Computed values

Formula, Case, Functional, Remark, 0 K dissociation energy [eV]
gas-phase dissociation TaF5(PH3)⁺ (in loosely held pieces) → TaF5 + PH3⁺, -, ωB97M-V//ωB97X-D3(BJ), not checked against measurements, 0.56
unimolecular decomposition of the free SbCl5 cation to Cl + SbCl4⁺, -, ωB97M-V//ωB97X-D3(BJ), not checked against measurements, 0.18
gas-phase dissociation Ru(allyl)(CO)3⁺ → Ru(CO)3 + allyl⁺, -, ωB97M-V//ωB97X-D3(BJ), not checked against measurements, 4.06
gas-phase dissociation AcOMe⁺ → CH3OCO + CH3⁺, parent molecule: methyl acetate, ωB97M-V//ωB97X-D3(BJ), not checked against measurements, 3.74
gas-phase dissociation SiH3(Me-amd)⁻ → SiH3⁻ + Me-amd, "Me-amd: N,N'-dimethylacetamidinato", ωB97M-V//ωB97X-D3(BJ), not checked against measurements; the ion is at best metastable; a dipole-bound anion wouldn't show in this basis, 1.75
the gas-phase dissociation RuCl(CO)4⁺ → RuCl(CO)3 + CO⁺, -, ωB97M-V//ωB97X-D3(BJ), not checked against measurements, 7.58
dissociation of gaseous HCHO⁺ into HCO and H⁺, -, ωB97M-V//ωB97X-D3(BJ), not checked against measurements, 6.41
the gas-phase dissociation CF3COOH⁻ → CF3 + HOCO⁻, parent molecule: trifluoroacetic acid, ωB97M-V//ωB97X-D3(BJ), not checked against measurements; the ion is at best metastable, 2.37
dissociation of AlBr⁻ into Al⁻ and Br in the gas phase, -, ωB97M-V//ωB97X-D3(BJ), not checked against measurements, 4.35
breakup of the free Ru(CO)4(PF3)⁻ ion into separated Ru(CO)4 and PF3⁻ fragments, -, ωB97M-V//ωB97X-D3(BJ), not checked against measurements, 2.55
dissociation of gaseous ReOBr⁺ into ReO and Br⁺, -, ωB97M-V//ωB97X-D3(BJ), not checked against measurements; a ground state's spin is unsure; lacks the spin-orbit correction, 7.07
the gas-phase dissociation HfCpF3⁻ → HfCpF2 + F⁻, -, ωB97M-V//ωB97X-D3(BJ), not checked against measurements; the ion is at best metastable; a dipole-bound anion wouldn't show in this basis, 3.28
the gas-phase dissociation HfCpH⁺ → HfH + Cp⁺, -, ωB97M-V//ωB97X-D3(BJ), not checked against measurements, 6.62
unimolecular decomposition of the free BBr3(CO) cation to Br + BBr2(CO)⁺, -, ωB97M-V//ωB97X-D3(BJ), not checked against measurements, 0.71
H-atom loss from the weakly bound gas-phase complex CF3OCHF2⁻ to give CF3OCF2⁻, parent molecule: difluoromethyl trifluoromethyl ether, ωB97M-V//ωB97X-D3(BJ), not checked against measurements, 2.59
the gas-phase dissociation MoMeF5⁻ → MoMeF4⁻ + F, -, ωB97M-V//ωB97X-D3(BJ), not checked against measurements, 3.96